At the ωB97M-V//r²SCAN+rVV10 with a CCSD(T) cluster correction level, the reaction O-H* + O-AlCl2* → (O)2AlCl* + HCl (later ligand exchange; following O-H* + AlCl3 → O-AlCl2* + HCl; the grafted Al is bonded to one O and one OH of the surface) on Si(100)-(2×1) with each dimer carrying OH on one atom and H on the other, OH always on the same side of the row (1.18 nm² supercell) (remark: r2SCAN+rVV10 missed its lab check on barriers) shows an E$_a$ of 1.11 eV, a reverse activation energy from the adsorbed products of 0.07 eV and an overall barrier height, largest energy difference between any state and a later, higher one, counting desorption of 1.53 eV. At the ωB97M-V//r²SCAN+rVV10 level, the reaction O-H* + Hf(MeCp)2Me2 → O-Hf(MeCp)Me2* + MeCpH (Hf(MeCp)2Me2 = dimethylbis(methylcyclopentadienyl)hafnium) on methylated amorphous SiO$_2$ as a model for SiOCH, with 2.8 Si–CH$_3$ nm⁻² and 1.4 OH nm⁻² (surface cell area 1.45 nm²) (remark: r2SCAN+rVV10 missed its lab check on barriers; one patch of a glass that a learned potential made; the slab may have a lower form) shows an energy barrier with respect to the adsorbed state of 1.44 eV and a transition-state energy relative to the separated reactants of 0.55 eV.